Computed values

Within PBEsol+D3, GaAlCdSe4 (I-4, #82) is found to have an electron band mass of 0.15 m_0.

Within PW91, the NiLa2S4 (100) surface (I4/mmm, #139) (slab thickness = 11.7 Å) (remark: doubtful: it includes the strain energy of another functional's geometry) is found to have a γ_surf of 0.5 J m-2.

Within DFT-PBE, the (010) surface of Cd4SeTe3 (Cm) (4.6 Å film) is found to have an E_vac − E_VBM of 5.6 eV.

Zn2MgO3 (R3, #146) was studied in SevenNet-0 (machine-learned potential), where its average volume per atom equals 12 Å^3/atom.

Within DFT (LDA), a (001) film of Nb (about 10 Å thick, with Ti for the outermost Nb) is found to have a theoretical band-gap energy of 0.0 eV.

Within GFN1-xTB (tight binding), Si4GeC2Sn (Pm, #6) (remark: doubtful: it relaxed to a cell whose proportions differ from the given one's by over 8%) is found to have a density of electronic states g(E) within roughly 0.4 eV on either side of the Fermi level of 0.283 states/eV per atom, a highest phonon frequency at q = 0 for the cell used in the calculation of 712.1 1/cm and a ΔH_mix relative to Si4Ge3Sn (Pm) and Si4C3Sn (Pm) of 37.71 meV per atom.

Within DFT-r2SCAN, the γ''-FeN (110) surface (slab thickness = 22.1 Å) (remark: doubtful) is found to have a density of electronic states g(E) within roughly 0.2 eV on either side of the Fermi level of 0.559 states/eV per atom.

TlCsClI (P4mm, #99) was studied in PET-OMat-S+D3(BJ) (machine-learned potential), where its bulk modulus B equals 12 GPa.

The (010) surface of Ge2STe (Cm) (8.0 Å film) was studied in PBE0@PBE, where its electron affinity equals 3.5 eV.

the TiTa3 (010) surface (Cmmm, #65) (slab thickness = 4.7 Å) was studied in EAM (force field), where its γ_surf equals 1.8 J m-2.

Within DFT-PBE, a (101) film of SrFe2As2 (about 8 Å thick) (remark: doubtful) is found to have a work function φ of 3.4 eV.

Within DFT-PBE, beta-FeB is found to have a formation enthalpy of -0.4 eV/atom. Experimentally, FeB (Pnma) has a formation enthalpy of -71.13 kJ/mol (298 K).